Calculated properties

According to r²SCAN, ordered Mg$_{0.8}$Cd$_{0.2}$S(100) in I$\bar{4}$m2 (terminated by Mg$_4$CdS$_5$ over Mg$_4$CdS$_5$) has a vertical relaxation of surface cadmium (negative towards the centre of the slab) of -0.42 Å and a vertical relaxation of surface magnesium (negative towards the centre of the slab) of -0.36 Å.
At the r²SCAN level, Rb$_2$LiGaF$_6$(01$\bar{1}$2) in R$\bar{3}$m (terminated by Rb over F) shows a vertical relaxation of surface rubidium (negative towards the centre of the slab) of -0.20 Å.
At the r²SCAN level, AgHg$_2$BS$_4$(010) in Pmn2$_1$ (terminated by 2 S over 2 Hg) shows a vertical relaxation of surface sulfur (negative towards the centre of the slab) of 0.13 Å.
At the r²SCAN level, the (110) surface of CdSiN2 in Pna21 (ending in CdN over Cd) shows a vertical relaxation of surface cadmium (negative towards the centre of the slab) of 0.17 Å and a vertical relaxation of surface nitrogen (negative towards the centre of the slab) of 0.10 Å.
According to r²SCAN, V$_5$Se$_4$(001) in C2/m (terminated by Se over V) has a vertical relaxation of surface selenium (negative towards the centre of the slab) of 0.03 Å.
According to r2SCAN+rVV10, the (011) surface of KSb2Se4 in P-1 (ending in Se over Se and K) has a vertical relaxation of surface selenium (negative towards the centre of the slab) of -0.12 Å.
At the r2SCAN+U level, NiMnF$_6$(0001) in R$\bar{3}$ (terminated by half a plane of Ni over 3 F) shows a vertical relaxation of surface nickel (negative towards the centre of the slab) of -2.12 Å.
At the r²SCAN level, LaNi$_2$In(001) in Pmma (terminated by In over La) shows a vertical relaxation of surface indium (negative towards the centre of the slab) of -0.10 Å.
According to r²SCAN, MgIr$_4$ZnGa$_2$(101) in P4/mmm (terminated by half a plane of MgZn over 2 Ir) has a vertical relaxation of surface zinc (negative towards the centre of the slab) of -0.09 Å and a vertical relaxation of surface magnesium (negative towards the centre of the slab) of 0.04 Å.
At the r²SCAN level, CrB-type MnB(111) (terminated by B over Mn) shows a vertical relaxation of surface boron (negative towards the centre of the slab) of -0.06 Å.
According to r²SCAN, YNiSb(110) in F$\bar{4}$3m (terminated by YNiSb over YNiSb) has a vertical relaxation of surface yttrium (negative towards the centre of the slab) of -0.03 Å, a vertical relaxation of surface antimony (negative towards the centre of the slab) of 0.08 Å and a vertical relaxation of surface nickel (negative towards the centre of the slab) of -0.22 Å.
At the r²SCAN level, Sc$_3$N$_2$(10$\bar{1}$1) in P$\bar{3}$m1 (terminated by Sc over N) shows a vertical relaxation of surface scandium (negative towards the centre of the slab) of -0.06 Å.
At the r²SCAN level, the (10-10) surface of CrN in P63/mmc (ending in N over 2 Cr) shows a vertical relaxation of surface nitrogen (negative towards the centre of the slab) of -0.14 Å.
According to r²SCAN, the (010) surface plane of Na$_3$Th(PO$_4$)(P$_2$O$_7$) in P$\bar{1}$ (terminated by O over half a plane of Na and O) has a vertical relaxation of surface oxygen (negative towards the centre of the slab) of -0.26 Å.
At the r²SCAN level, SmPdSb(0001) in P6$_3$/mmc (terminated by half a plane of Sm over PdSb) shows a vertical relaxation of surface samarium (negative towards the centre of the slab) of -0.45 Å.
At the r²SCAN level, S-phase MgCuAl$_2$(010) (terminated by Mg over 2 Al) shows a vertical relaxation of surface magnesium (negative towards the centre of the slab) of -0.12 Å.
At the r²SCAN level, Ba$_2$V$_2$Te$_2$O$_{11}$(100) in P2$_1$/m (terminated by 2 O over 2 Ba) shows a vertical relaxation of surface oxygen (negative towards the centre of the slab) of -0.06 Å.
At the r²SCAN level, Hf$_3$N$_4$(201) in C2/m (terminated by N over Hf) shows a vertical relaxation of surface nitrogen (negative towards the centre of the slab) of -0.06 Å.
According to r²SCAN, the (111) surface of Pd2Si in P4/nmm (ending in Si over Pd) has a vertical relaxation of surface silicon (negative towards the centre of the slab) of -0.28 Å.
According to r²SCAN, Rh$_3$P$_2$(001) in P$\bar{4}$m2 (terminated by Rh over P) has a vertical relaxation of surface rhodium (negative towards the centre of the slab) of -0.06 Å.
At the r²SCAN level, the (10-12) surface of LaYCu2Si2 in P-3m1 (ending in Si over Cu) shows a vertical relaxation of surface silicon (negative towards the centre of the slab) of -0.20 Å.
At the r²SCAN level, Ba$_3$Pt$_2$O$_7$(010) in Cc (terminated by 3 O over Ba$_3$Pt$_3$O$_2$) shows a vertical relaxation of surface oxygen (negative towards the centre of the slab) of -0.17 Å.
At the r2SCAN+rVV10 level, ordered CdTe$_{0.2}$S$_{0.8}$(1110) in I$\bar{4}$m2 (terminated by Cd$_5$TeS$_4$ over Cd$_5$TeS$_4$) shows a vertical relaxation of surface sulfur (negative towards the centre of the slab) of 0.09 Å and a vertical relaxation of surface tellurium (negative towards the centre of the slab) of 0.42 Å.
At the r²SCAN level, NaMoSbO$_5$(110) in P2$_1$/c (terminated by Na over O) shows a vertical relaxation of surface sodium (negative towards the centre of the slab) of -0.32 Å.
At the r2SCAN+rVV10 level, C$_4$H$_{14}$Br$_4$N$_2$Pb(112) in P$\bar{1}$ (terminated by 2 Br over H$_7$Br) shows a vertical relaxation of surface bromine (negative towards the centre of the slab) of -0.11 Å.
According to r2SCAN+U, the (10-10) surface of SrZnNiF6 in P-31c (ending in Zn (out of ZnNi) over half a plane of F, half a plane of F, Ni (out of ZnNi) and Sr2F4) has a vertical relaxation of surface zinc (negative towards the centre of the slab) of -0.32 Å.
According to r²SCAN, CaW$_2$O$_6$(010) in Pmn2$_1$ (terminated by 2 O over Ca) has a vertical relaxation of surface oxygen (negative towards the centre of the slab) of -0.03 Å.
According to r²SCAN, NdPS(100) in Pnma (terminated by P over NdS) has a vertical relaxation of surface phosphorus (negative towards the centre of the slab) of -0.10 Å.
At the r²SCAN level, the (111) surface of L12 TiPd3 in Pm-3m (ending in TiPd3 over TiPd3) shows a vertical relaxation of surface palladium (negative towards the centre of the slab) of 0.01 Å and a vertical relaxation of surface titanium (negative towards the centre of the slab) of -0.18 Å.
At the r²SCAN level, Ti$_2$NbC$_2$(131) in C2/c (terminated by Ti$_2$NbC$_2$ over Ti$_2$NbC$_2$) shows a vertical relaxation of surface carbon (negative towards the centre of the slab) of 0.12 Å.
According to r²SCAN, the (51-1) surface of Ta10W in C2/m (ending in Ta10W over Ta10W) has a vertical relaxation of surface tantalum (negative towards the centre of the slab) of -0.09 Å and a vertical relaxation of surface tungsten (negative towards the centre of the slab) of -0.19 Å.
At the r²SCAN level, the (10$\bar{2}$) surface plane of chondrodite (Mg$_5$Si$_2$O$_8$F$_2$) (terminated by Mg over F and O) shows a vertical relaxation of surface magnesium (negative towards the centre of the slab) of -0.47 Å.